With r2SCAN+rVV10, we obtain for CaLa2Se4 (space group P2/m) (at 300 K) a percentage ratio of third-order to harmonic forces under classical thermal sampling of 19, a percentage contribution of four-phonon processes to the scattering of heat-carrying phonons of 7 and a 100 × κC/(κP + κC) of 3.